GeSi2C2Sn (P3m1), neutral C vacancy (next to 4 Si), 24-atom cell, from the pure elements; AM05 (remark: doubtful: it includes the strain energy of another functional's geometry); defect formation energy: -0.87 eV
Rb2Hf2O5 (P4/mmm), neutral O vacancy (4-fold site), 36-atom cell, from the pure elements; PBE; defect formation energy: 6.14 eV
trigonal tellurium (P3221), V_Te[0] center, under +1% of biaxial strain in the (0001) plane, 27-atom cell, from the pure elements; LDA (remark: doubtful: it includes the strain energy of another functional's geometry); defect formation energy: 1.38 eV [experiment: Te (P3121): vacancy formation energy = 0.8 eV (single crystal, approximate, from quenched-in acceptor concentration attributed to vacancies, quenching)]
Ga3P2As (P3m1), As_P[0] center (site 1 of 2), 24-atom cell, from the pure elements; PET-OMat-S (machine-learned potential); defect formation energy: 0.20 eV
MoCrCN (P-6m2), N_i[0] center, 32-atom cell, from the pure elements; PBEsol; defect formation energy: 3.69 eV
alpha-tantalum hemicarbide, C_i[0] center, under -1.5% of biaxial strain in the (0001) plane, 27-atom cell, C-rich; r²SCAN (remark: doubtful: it includes the strain energy of another functional's geometry); defect formation energy: -0.16 eV
Al2InScO6 (R3), F_i[0] center, 40-atom cell, from the pure elements; PBE (remark: doubtful: it includes the strain energy of another functional's geometry); defect formation energy: 1.94 eV
GaInSb2 (P3m1), Sb_In[0] center, 36-atom cell, from the pure elements; SevenNet-0+D3(BJ) (machine-learned potential); defect formation energy: 0.72 eV